DFT results

formula  space group  functional  remark  magnetic moment per atom [μ_B/atom]
monoclinic Li2Fe3OsO8  Cc  r2SCAN+U  -  0.00
BaBOF3  Cc  DFT (PBE)  -  0.00
LiFeO2  P43212  r2SCAN+U  -  0.00
AgAsSe2  R-3m  r2SCAN+rVV10  -  0.00
monoclinic Mn2MoO4  C2/c  r2SCAN+U+rVV10  -  0.00
CaU2N4  P4/mmm  DFT (r2SCAN)  -  0.00
Mg2Al2Se5  Cc  r2SCAN+rVV10  -  0.00
hexagonal TiMoSi  P-62m  DFT (r2SCAN)  -  0.00
trigonal Ga3CrTe5  P3m1  r2SCAN+rVV10  the magnetic order is undecided  0.33
Co3Rh  P63/mmc  DFT (r2SCAN)  -  1.61
monoclinic LiSrVO4  P2_1/c  DFT (r2SCAN)  -  0.00
monoclinic SrCu(SeO3)2  C2/c  DFT (r2SCAN)  the magnetic order is undecided  0.00
trigonal Rh3Pt6B  P31m  DFT (r2SCAN)  -  0.44
cubic Ba2ZnWO6  Fm-3m  hybrid DFT (HSE06)  -  0.00
orthorhombic YThB4  Immm  DFT (r2SCAN)  -  0.00
cubic TbPd2Zn  Fm-3m  DFT (PBE)  4f moments left out  0.00